DFT results

With HSE06 ΔSCF on r2SCAN geometries, we obtain for an O atom (neighbours Ga at 1.81 Å (which has 4 O), Zn at 2.03 Å (4 O), In at 2.12 Å (4 O); 3.02 Å from the defect) at an O vacancy holding one H (charge +1; as H on metal; the missing O was bonded to 1 In and 2 Ga; nearest metals In at 2.0 Å, Ga at 2.7 Å, Ga at 2.9 Å, Zn at 3.2 Å and Zn at 3.3 Å) in amorphous InGaZnO4 of low density (4.75 g/cm³) (remark: not checked against measurements; a learned potential made the glass; includes a lasting rearrangement of the glass; without the cell's charged background, about 0.2 eV higher per unit of positive charge) an oxygen 1s core-level binding energy minus its mean value in the film without defects of -0.31 eV. Calculations on P on Hf's site in monoclinic HfO2 [P21/c] (charge -1, atom: O with 3 Hf at 2.06 to 2.11 Å, 2.8 Å from the defect) with PBEsol ΔSCF on r2SCAN geometries (remark: such values missed their lab check) yield an O 1s core-level shift relative to the same site in the perfect crystal of -0.93 eV and an O 1s core-level shift with respect to the site-averaged pristine bulk value of -0.69 eV. Calculations on a random atom in a-In–Ga–Zn–O with cation ratio In:Ga:Zn = 1:4:1 (pristine) with LAK ΔSCF on r2SCAN geometries (remark: not checked against measurements; a learned potential made the glass) yield a site-averaged oxygen 1s core-electron binding energy shift (ΔCEBE) for the 3 sites bonded to 2 gallium and 1 zinc atoms, relative to the oxygen mean in the defect-free film of 0.22 eV, an O 1s BE shift vs. the defect-free film's O mean (average of the 7 sites with 3 Ga as bonded neighbors) of 0.13 eV, a site-averaged oxygen 1s core-electron binding energy shift (ΔCEBE) for the 3 sites bonded to 1 indium and 2 gallium atoms, relative to the oxygen mean in the defect-free film of 0.06 eV, a mean Zn 2p core-level binding-energy shift over 4 sites (relative to the Zn mean in the defect-free film) of 0.30 eV, a Zn 2p core-level binding energy shift relative to the Zn average in the defect-free film (minimum over 4 sites) of 0.00 eV and a highest Zn 2p core-level shift among 4 sites, relative to the mean Zn 2p binding energy of the defect-free film of 0.65 eV. With PBEsol ΔSCF on r2SCAN+rVV10 geometries, we obtain for an O atom (in C4H8O; bonded to C, and to Si of the surface) of reacted butanal (inserted into a surface Si-O bond) on dehydrated amorphous SiO2 with strained, exposed Si sites and 1.4 free OH/nm² (coverage = 0.69/nm2) (remark: not checked against measurements; one small patch, and a learned potential made the glass; the surface is metastable, as it has a lower form; other products may be lower) a core-level O 1s binding-energy shift (relative to O bonded to C in gaseous butanal) of -0.20 eV. With PBEsol ΔSCF on r2SCAN+rVV10 geometries, we obtain for an O atom (bonded to C; 4.2 Å above the adsorbate-free surface's top heavy atom; one of 3 alike) of intact adsorbed Mo(CO)6 on bare Si(100) p(2×2) surface with tilted dimers (coverage = 0.85/nm2) (remark: not checked against measurements; at best metastable, as a reacted form is lower; less sure, as electrons probably drifted into a level that the hole pulls down) a core-level O 1s binding-energy shift (relative to O bonded to C in gaseous hexacarbonylmolybdenum) of -1.25 eV. Calculations on an O atom (bonded to 2 Si at 1.62 to 1.63 Å with an angle of 145°; 2.6 Å from the defect's centre; 1.5 Å into the amorphous SiO2 from the interface) at an O vacancy with added F (charge +1; 1.8 Å into the amorphous SiO2 from the interface) in a stack of SiO2/strained-Si0.75Ge0.25(001) (in-plane lattice constant of Si) with PBEsol ΔSCF on HSE06 geometries (remark: atoms' shifts narrowly missed their lab check; one small model of the interface; the alloy is an ordered stand-in) yield an EB(O 1s, with defect) − EB(O 1s, same atom without defect) of 0.83 eV, an O 1s core-level shift in the initial-state approximation, with respect to the same atom in the absence of the defect of 0.97 eV and a core-hole screening contribution to the O 1s shift with respect to the same atom in the absence of the defect of -0.14 eV. With PBEsol ΔSCF on r2SCAN geometries, we obtain for an O-on-N antisite paired with a vacant Si site in sinoite (Si2N2O) (charge -3, atom: O with 2 Si at 1.60 Å, part of the defect) (remark: such values missed their lab check) an O 1s core-electron binding energy shift (ΔCEBE) relative to the pristine lattice of -1.88 eV.